[r2SCANh] zinc-blende Si0.5Ge0.5, P = 4.5 GPa: calculated E_gap = 1.13 eV [experiment: Si0.5Ge0.5 (alloy, amorphous): optical gap = 1.43 eV (film, hydrogenated a-Si,Ge:H, about 50 at.% Ge, magnetron sputtered, Tauc plot)]
[r2SCAN] orthorhombic La2In3AgS8 [No. 44]: volumetric mass density = 4.519 g/cm^3, ⟨d_NN⟩ = 2.586 Å, a = 7.938 Å, cell parameter along the b axis = 8.147 Å, lattice parameter c = 11.21 Å, mean bond length at the La site for 4-fold coordination = 2.834 Å